Simulation summary

| crystal | symmetry | system | functional | remark | formation energy [eV] |
|---|---|---|---|---|---|
| TiNbMo2Al12 | I4/mmm | neutral Al vacancy (next to 8 Al and 4 Mo), 32-atom cell, from the pure elements | OFR2 | doubtful: it includes the strain energy of another functional's geometry | 0.97 |